When hexagonal Y₃LiNiCuAl₃ (P6̄) is calculated with DFT-PBEsol, the heat of formation is -0.4 eV per atom.